We ran r²SCAN on the (100) surface of Ca-Pt-Al compound CaPtAl (Pnma) (outermost layer Ca, subsurface Al) and found that its work function φ is 2.66 eV.
When the (101) surface of erbium manganese silicide ErMn$_2$Si$_2$ (I4/mmm) (outermost layer Er, subsurface Mn) is calculated with r²SCAN, the work function φ is 3.08 eV.
We ran r²SCAN on the (010) surface of Ba-Ag-Ga compound Ba$_4$Ag$_3$Ga (Pmm2) (outermost layer Ba$_2$Ag$_2$, subsurface Ba$_2$AgGa) and found that its work function φ is 2.37 eV.
We ran r²SCAN on the (010) surface of Co-Ir-Zn compound CoIrZn$_6$ (Pmm2) (outermost layer 2 Zn, subsurface IrZn) and found that its work function φ is 3.95 eV.
We ran r²SCAN on the (100) surface of Y-Pd-In compound Y$_2$Pd$_2$In (P4/mbm) (outermost layer Pd, subsurface Y) and found that its work function φ is 3.68 eV.
When the (10-10) surface of U-Rh-Sn compound URhSn (P-62m) (outermost layer Sn, subsurface Rh) is calculated with r²SCAN, the work function φ is 4.36 eV.
We ran r²SCAN on the (101) surface of Hf-Ni-Pt-Cu compound HfNiPtCu (I-4m2) (outermost layer Ni, subsurface Hf) and found that its work function φ is 4.36 eV.
We ran r²SCAN on the (001) surface of SmIrSb (Pnma) (ending in Sm over IrSb) and found that its work function φ is 3.03 eV.
When the (0001) surface of calcium tin oxide Ca$_9$Sn$_3$O$_2$ (P-3m1) (outermost layer Ca$_3$Sn, subsurface O, Ca$_3$Sn and O) is calculated with r²SCAN, the work function φ is 3.30 eV.
We ran r²SCAN on the (001) surface of Ca3Pd2Ag (P4/mmm) (ending in Ag over Ca) and found that its work function φ is 4.17 eV.
When the (110) surface of B20 NiSi (P213) (ending in Si over NiSi) is calculated with r²SCAN, the work function φ is 4.83 eV. Experiment gives NiSi (Pnma) a work function of 4.82 eV.
When the (001) surface of niobium oxide NbO$_2$ (I4$_1$/amd) (outermost layer NbO$_2$, subsurface NbO$_2$) is calculated with r²SCAN, the work function φ is 3.32 eV.
When the (010) surface of titanium manganese ruthenium silicide Ti$_3$Mn$_2$RuSi$_3$ (Amm2) (outermost layer TiRuSi, subsurface Mn) is calculated with r²SCAN, the work function φ is 4.53 eV.
We ran r²SCAN on the (001) surface of Ca-Au-In compound Ca$_3$Au$_3$In (Pnma) (outermost layer CaAu, subsurface Au) and found that its work function φ is 3.14 eV.
When the (110) surface of Sc-Rh-Al compound Sc$_6$Rh$_7$Al$_{16}$ (Fm-3m) (outermost layer half a plane of Al, subsurface Sc$_2$Rh$_3$Al$_8$) is calculated with r²SCAN, the work function φ is 4.35 eV.
When the (110) surface of Li-Ag-Sn compound Li$_2$AgSn (F-43m) (outermost layer Li$_2$AgSn, subsurface Li$_2$AgSn) is calculated with r²SCAN, the work function φ is 4.10 eV.
We ran r²SCAN on the (110) surface of L12 Pt3In (Pm-3m) (ending in half a plane of PtIn over 2 Pt) and found that its work function φ is 4.79 eV.
We ran r²SCAN on the (10-11) surface of nickel aluminum germanide Ni$_4$Al$_3$Ge (R3) (outermost layer NiAl, subsurface NiAl and NiAl) and found that its work function φ is 4.36 eV.
When the (201) surface of cerium nickel boride Ce$_2$NiB$_{10}$ (Pbam) (outermost layer 2 B, subsurface B) is calculated with r²SCAN, the work function φ is 3.92 eV.
When the (011) surface of Ca-Pt-Cd compound Ca$_2$Pt$_2$Cd (Immm) (outermost layer Pt, subsurface Ca) is calculated with r²SCAN, the work function φ is 3.20 eV.
When the (110) surface of titanium tantalum carbide Ti$_4$TaC$_4$ (I4/m) (outermost layer half a plane of Ta, subsurface TiC) is calculated with r²SCAN, the work function φ is 3.20 eV.
We ran r²SCAN on the (301) surface of barium iridium oxide Ba$_3$IrO$_7$ (P4/mbm) (outermost layer 2 O, subsurface Ba) and found that its work function φ is 4.61 eV.
We ran r²SCAN on the (001) surface of chromium aluminum boride Cr$_4$AlB$_6$ (Cmmm) (outermost layer half a plane of Cr, subsurface AlB$_6$) and found that its work function φ is 4.03 eV.
When the (101) surface of barium scandium oxide Ba$_2$ScO$_4$ (I4/mmm) (outermost layer O, subsurface Ba) is calculated with r²SCAN, the work function φ is 4.49 eV.